Computed values

Task: estimate the HSE result for Ca(ClO4)2 (space group P-3).
Answer: calculated Eg (direct) 8.06 eV

Task: estimate the HSE result for LiFe₂NbO₆ (space group Pbcn).
Answer: calculated Eg (direct) 3.30 eV

Task: estimate the r²SCAN result for BeGa₂GeN₄ (space group P3m1).
Answer: calculated Eg (direct) 1.01 eV

Task: estimate the r²SCANh result for CaHfS₃ (space group Pnma).
Answer: calculated Eg (direct) 2.38 eV, calculated Eg (with SOC) 2.33 eV, mass per unit volume 4.79 g/cm3 and signed distance to the hull of all other phases (positive above) 34 meV/atom

Q: What does HSE give for K4LiInSn3 (space group Cc)?
A: The calculated Eg (direct) is 0.95 eV and the calculated Eg (with SOC) is 0.94 eV.

Q: What does HSE06+D3 give for Mn₂VS₄ (space group P-1)?
A: The calculated Eg (direct) is 1.13 eV and the mass per unit volume is 3.90 g/cm3.

Task: estimate the HSE result for KCaBi (space group P4/nmm).
Answer: calculated Eg (direct) 1.64 eV and calculated Eg (with SOC) 1.20 eV

Task: estimate the HSE result for GaVO₄ (space group P3₁21).
Answer: calculated Eg (direct) 5.39 eV, mass per unit volume 3.06 g/cm3 and signed distance to the hull of all other phases (positive above) -22 meV/atom

Task: estimate the HSE result for LiCaCuS₂ (space group P3m1).
Answer: calculated Eg (direct) 3.05 eV

Task: estimate the HSE result for CaReO₃ (space group Pnma).
Answer: calculated Eg (direct) 2.60 eV

In the lab, Ga0.5In0.5As (alloy, F-43m) shows a band gap of 0.72 eV (polycrystal, 300 K, direct, n = 5e16 to 2.5e18 cm-3, photoconductivity).
Q: What does HSE give for InGaAs2 (space group I-42d)?
A: The calculated Eg (direct) is 0.86 eV.

Task: estimate the HSE06+D3 result for C₄₂H₂₂O₂N₆S₈ (space group P-1).
Answer: calculated Eg (direct) 1.39 eV, mass per unit volume 1.70 g/cm3 and signed distance to the hull of all other phases (positive above) 286 meV/atom

Q: What does HSE give for Hg₃IrO₆ (space group R-3c)?
A: The calculated Eg (direct) is 1.61 eV.

Task: estimate the HSE result for PtSb₄Si₄Te₁₁ (space group P1).
Answer: calculated Eg (direct) 0.27 eV

Q: What does HSE give for La₂HfO₅ (space group C2/c)?
A: The calculated Eg (direct) is 5.30 eV and the calculated Eg (with SOC) is 5.09 eV.

Task: estimate the HSE result for SrHo2O4 (space group Pnma) (remark: 4f levels left out).
Answer: calculated Eg (direct) 5.27 eV and calculated Eg (with SOC) 5.25 eV

Task: estimate the HSE result for NbVO5 (space group P4/n).
Answer: calculated Eg (direct) 3.29 eV

Q: What does HSE give for Mg₄(CN₂)N₂ (space group Pnma)?
A: The calculated Eg (direct) is 3.23 eV.

Q: What does r²SCAN+U give for VO (space group C2/m)?
A: The calculated Eg (direct) is 2.49 eV.

Task: estimate the HSE result for ScAlCO (space group R-3m).
Answer: calculated Eg (direct) 2.42 eV

Task: estimate the r²SCAN+rVV10 result for ScSbSe2 (space group P21/m).
Answer: calculated Eg (direct) 1.13 eV

Task: estimate the HSE result for AlClF₄ (space group P2₁/c).
Answer: calculated Eg (direct) 5.02 eV

Q: What does r²SCAN give for MnScN₂ (space group I4₁/amd)?
A: The calculated Eg (direct) is 1.27 eV.

Q: What does r²SCAN+rVV10 give for La₂Sn₂O₅ (space group P2₁/m)?
A: The calculated Eg (direct) is 2.08 eV.